Computed values

formula & symmetry & method & result \\
\hline
BaSe (100) [Fm$\bar{3}$m] on top of SnS$_{2}$ (0001) [P$\bar{3}$m1] & - & r²SCAN+rVV10 & interfacial work of separation 0.375 J m⁻²; minimum atom–atom distance between film and substrate 3.43 Å; interfacial dipole energy -0.761 eV \\
SrMg5Sb4 & P-3m1 & DFT (r2SCAN) & net magnetic moment μ 0.0 μB/atom \\